Q: What does r²SCAN+rVV10 give for Fr₅Br₂Cl₃ in C2/m, no. 12?
A: The 4p-projected electron count per Br site in the occupied bands is 5.8, the VBM-referenced center of mass of the occupied Br 4p partial DOS is -0.29 eV, the 3p-projected electron count per Cl site in the occupied bands is 5.8 and the VBM-referenced center of mass of the occupied Cl 3p partial DOS is -0.43 eV.

Q: What does r2SCAN meta-GGA give for SrOs2F11 in I4/mcm?
A: The ΔHf is -2.43 eV per atom.

Q: What does r²SCAN+rVV10 shifted to the HSE06 gap give for C₄H₉N₇ in P2₁/m, no. 11?
A: The refractive index for 589 nm light polarised parallel to the b-axis is 1.51, the n(589 nm) at 16° from c is 1.72 and the n(589 nm) at 22° from the a axis is 1.78.

Task: estimate the r2SCAN meta-GGA result for CaPd₄As₂ in Cmmm, no. 65.
Answer: ρλ figure of merit along the worst transport axis 19.5 ×10⁻¹⁶ Ω m²

Task: estimate the r2SCAN meta-GGA result for LaRh₃P in I4mm, no. 107.
Answer: ΔHf -0.98 eV per atom

Task: estimate the r2SCAN meta-GGA result for LaTa3O9 in C2/m.
Answer: average La Bader charge 2.20 e, average Ta Bader charge 3.08 e and average O Bader charge -1.27 e

Task: estimate the r²SCAN+U result for CaNiMnO(PO₄)₂ in Pnma, no. 62.
Answer: ΔHf -2.42 eV per atom

Q: What does r2SCAN meta-GGA give for Cs₇O in P-6m2, no. 187?
A: The reflectivity (450 nm) is 5 %, the reflectivity (550 nm) is 16 %, the reflectivity (633 nm) is 37 % and the reflectivity (650 nm) is 45 %.

Task: estimate the r²SCAN+rVV10 result for Rb₃YSc₂Te₆ in C2/m, no. 12.
Answer: mean Bader basin volume V_Bader of Rb 29.3 Å^3, mean Bader basin volume V_Bader of Y 16.5 Å^3, mean Bader basin volume V_Bader of Sc 12.2 Å^3 and mean Bader basin volume V_Bader of Te 47.9 Å^3

Task: estimate the r²SCAN+rVV10 result for ethylene glycol (C₂H₆O₂).
Answer: electron effective mass along c 1.1 m_e, electron mass parallel to the a-axis 1.6 m_e and b-axis electron effective mass 2.1 m_e

Q: What does r2SCAN meta-GGA give for Ba₃Pd₂In₃ in Cmcm, no. 63?
A: The interband contribution to ε2 at 0.5 eV is 65, the interband contribution to ε2 at 0.75 eV is 42, the interband contribution to ε2 at 1 eV is 27, the interband contribution to ε2 at 1.25 eV is 19, the interband contribution to ε2 at 1.5 eV is 16 and the interband contribution to ε2 at 2 eV is 9.8.

Task: estimate the r2SCAN meta-GGA result for V₂FePd in P4/mmm, no. 123.
Answer: σ_abs/V for a small spherical nanoparticle in water at λ = 400–700 nm 9.5 μm²/μm³ and σ_abs/V for a small spherical nanoparticle in water at λ = 700–1350 nm 3.0 μm²/μm³